DFT results

At the HSE06 level, NiAs-type TeV shows a total magnetic moment per atom of 0.00 μB per atom.

At the HSE06 level, NaRu3O8 [P-3m1] shows a calculated direct band gap of 0.91 eV.

At the r2SCAN+rVV10 level, B3O6Y [P1] shows a bulk modulus B_0 of 61 GPa.

At the r2SCAN+U level, ordered LaIn0.5Ga0.5O3 [P21/m] (spin-unpolarized) shows a V/N of 13.0 Å3/atom.

At the r2SCAN+rVV10 level, HfO7RuTa [P21/c] shows a crystal density of 8.40 g/cc, an energy relative to the most stable decomposition products of 35 meV/atom and a cohesive energy E_c of 6.76 eV per atom.

According to r2SCAN+rVV10, PSbV [P2] has a crystal density of 5.89 g/cc, an energy relative to the most stable decomposition products of 124 meV/atom, a cohesive energy E_c of 4.26 eV per atom and a DOS at E_F of 0.38 per eV per atom.

According to r2SCAN, CCs4I3N [Cm] has an E_f of -1.31 eV per atom.

At the r2SCAN+U level, monoclinic La2MnNiO6 shows an E_f of -2.84 eV per atom.

At the r2SCAN level, CoN5Ti2Y2 [R-3m] shows a calculated E_g of 0.00 eV.

According to r2SCAN+rVV10, BiSbSe3 [P21/m] has an E_f of -0.33 eV per atom.

According to r2SCAN, MnAlSi2 [Pnma] has a total magnetic moment per atom of 0.00 μB per atom.

At the r2SCAN level, Zr3Fe3Ga2Si [P-62m] shows a crystal density of 7.01 g/cc, an energy relative to the most stable decomposition products of 78 meV/atom, a cohesive energy E_c of 5.08 eV per atom and a DOS at E_F of 0.64 per eV per atom.

According to r2SCAN, A15 Nb (spin-unpolarized) has an E_f of 0.10 eV per atom.

At the r2SCAN level, CuRuZn2 [Cmcm] shows a bulk modulus B_0 of 169 GPa.

According to r2SCAN, CuO6S2Sr [P21/m] has an E_f of -1.69 eV per atom.

At the G0W0 with spin-orbit coupling level, In2Te3 [Cc] shows a calculated E_g of 1.34 eV. Experiment gives In2Te3 (α, F-43m) a band gap of 1.2 eV (0 K).

According to r2SCAN, InNaPo2 [R-3m] has a V/N of 33.1 Å3/atom.

At the r2SCAN level, SrMnGe [P4/nmm] shows a maximum local magnetic moment of 3.90 Bohr magnetons, a saturation magnetisation μ_0M_s of 0.00 T, a magnitude of the spin polarization at the Fermi level of 0.00 % and an E(lowest non-FM order) − E(FM) of -201 meV per magnetic atom.

According to r2SCAN+D4, AuGeSb [P213] has an E_f of 0.01 eV per atom.

At the r2SCAN level, Bi4Ni6O19 [I23] shows a maximum local magnetic moment of 0.27 Bohr magnetons, a saturation magnetisation μ_0M_s of 0.07 T, a magnitude of the spin polarization at the Fermi level of 61 % and an E(lowest non-FM order) − E(FM) of 19.9 meV per magnetic atom.

According to r2SCAN, BiCaCd2GeNa [P21/m] has a V/N of 25.6 Å3/atom.

According to r2SCAN, Ga5Ge3 [Cmcm] has a total magnetic moment per atom of 0.00 μB per atom.

According to r2SCAN+U, FeGa4NaO8 [P2/m] has a bulk modulus B_0 of 176 GPa.

At the r2SCAN level, As4Tc (110) [C2/c] (remark: may be polar) shows a surface energy of 0.96 J/m^2.

According to vdW-DF3-opt2, CaMoO3 [Pbcm] has a calculated E_g of 0.00 eV.

At the r2SCAN+U level, CoCuFeNiO4 [P4/nmm] shows a total magnetic moment per atom of 0.00 μB per atom.

According to r2SCAN, O2Si [C2/m] has a crystal density of 2.30 g/cc and a cohesive energy E_c of 6.44 eV per atom. In the lab, O2Si (hexagonal quartz-like) shows a density of 2.65 g/cm³. In the lab, O2Si (α-quartz, P3121) shows a cohesive energy of 6.41 eV per atom.

According to r2SCAN+rVV10, NO4RuW [P42/ncm] has a calculated direct band gap of 0.61 eV.

According to r2SCAN, AlCrO2 [R-3m] has a bulk modulus B_0 of 178 GPa.

According to r2SCAN, Hf5MnSb3 [P63/mcm] has a G of 52 GPa and a tensile modulus of 138 GPa.

At the r2SCAN level, B3Nb2Rh2 [Pc] shows a crystal density of 8.89 g/cc, an energy relative to the most stable decomposition products of 12 meV/atom, a cohesive energy E_c of 6.72 eV per atom and a DOS at E_F of 0.27 per eV per atom.

According to r2SCAN, Ga3Ge2 [R-3m] has a V/N of 22.1 Å3/atom.